Calculated properties

Compound; Space group; Case; Functional; Remark; Result
YCuP₂; I4̄m2; -; HSE; -; "density of electronic states g(E) within roughly 0.2 eV on either side of the Fermi level 0.172 states/eV per atom; average band velocity magnitude at EF 5.676 10⁵ m/s"
AlClIBr; P1; -; HSE06+D3(BJ); doubtful; average electron effective mass 0.86 m₀
HgZn₄S₄Te; R3m; -; GGA-PBEsol; without LO-TO splitting; highest optical phonon frequency at Γ 332 cm⁻¹
Mg₄SSe₃; I4̄2m; -; DFT-LDA; -; computed band gap 2.53 eV
zinc-blende GaSb; F-43m; +2.25% shear strain between [110] and [001]; AM05; -; "E_strain 1.713 meV atom⁻¹; τ_shear 0.869 GPa"
Au5Zn; P2/m; -; HSE; -; computed band gap 0.00 eV
MgRuPdIn; F4̄3m; (111) biaxial strain, ε = -1.6%; PET-OMAD-S (machine-learned potential); -; lowest zone-center optical phonon frequency (negative if imaginary) 153.3 cm⁻¹
Ca₂Cu₂SiGe; P6̄m2; -; r²SCAN; -; density of electronic states g(E) within roughly 0.2 eV on either side of the Fermi level 0.749 states/eV per atom
cubic diamond (carbon); -; -1% [110] uniaxial strain; AIREBO (force field); -; "E_strain 2.409 meV atom⁻¹; longitudinal stress in uniaxial tension (+) or compression (−) -13.84 GPa"
chalcopyrite magnesium silicon arsenide; -; (110) biaxial strain, ε = -1%; PET-OMat-S+D3(BJ) (machine-learned potential); -; "κl,avg (300 K) 8.316 W/(m·K); 300 K lattice thermal conductivity (LTC) transverse to the c axis 8.386 W/(m·K); phonon thermal conductivity along the c-axis at room temperature 8.176 W/(m·K); isotopically pure lattice thermal conductivity κ_pure at room temperature, averaged over x, y and z 8.395 W/(m·K)"
Ba4Cd2Sb3P; Cm; -; PBE0-1/3; -; computed band gap 1.97 eV
V4GaC2P; P-6m2; -; PET-OMAD-S (machine-learned potential); -; "c44 169.4 GPa; VRH Poisson's ratio 0.239; polycrystalline P-wave velocity 7.584 km/s; vt (polycrystal) 4.439 km/s; Debye characteristic temperature from elastic data 655.0 K"
MoRu₅; P6̄2m; -; r2SCAN+rVV10; -; computed band gap 0.00 eV
Pb₃SnS₄; Amm2; (001) biaxial strain, ε = -0.8%; rVV10; -; mean atomic volume 26.2 Å^3/atom
Ru₃CuAl₂; P3m1; in the unit cell of Ag₃CuAl₂; HSE; -; density of electronic states g(E) within roughly 0.2 eV on either side of the Fermi level 0.678 states/eV per atom
Pb5S3Se2; C2/m; -; PET-OMAD-S (machine-learned potential); -; ΔEf -0.54 eV/atom
La₂InGaO₆; R3̄; -; HSE; -; ΔEf -2.66 eV/atom
Mg₂Cd₃Se₂S₃; Cm; -; r²SCAN; -; "direction-averaged optical dielectric constant 4.989; static refractive index n(0) averaged over directions 2.234"
Hf₂GeN₄; I4̄2d; +2.4% [001] uniaxial strain; r²SCAN; without LO-TO splitting; highest optical phonon frequency at Γ 788 cm⁻¹
Sr₃In₂O₅Se; P4/mmm; -; HSE12s; -; computed band gap 2.03 eV
LaIr₂Zn₂B; P4/mmm; -; AM05; -; ΔEf -0.52 eV/atom
HfTa₅N₆; P6̄m2; -; HSE; -; density of electronic states g(E) within roughly 0.4 eV on either side of the Fermi level 0.135 states/eV per atom
Rb₂HfBr₄I₂; C2/m; -; HSE; -; computed direct gap Eg,dir 3.989 eV
TaIrPtAl; R3m; -; GGA-PBEsol; -; D_calc 16.02 g/cm3